| crystal | system | method | remark | log10 of the uptake rate ratio of Ru(0001) to SiO2 at 150 °C |
|---|---|---|---|---|
| pair of bare Ru(0001) and, as its reference, amorphous SiO2 with 4.1 OH/nm² | initial uptake of tricarbonyl(trimethylenemethane)ruthenium after the inhibitor 1,3-dimethylimidazol-2-ylidene (100 Pa; a layer with a one-molecule gap in each cell wherever it stays, which leaves SiO2 with none), gas-phase precursor at a pressure of 10 Pa | transition-state theory on optB88-vdW//r2SCAN+rVV10 (no better than guessing on published processes) | r2SCAN+rVV10 missed its lab check on sticking probabilities; first steps on ideal surfaces, not a film's selectivity; one patch of a glass that a learned potential made; the reference surface relaxed to a lower form; the slab has a lower form; this approach missed its lab check on selectivity; uptake on Ru(0001) is rough; uptake on SiO2 may be too high | -3.0 |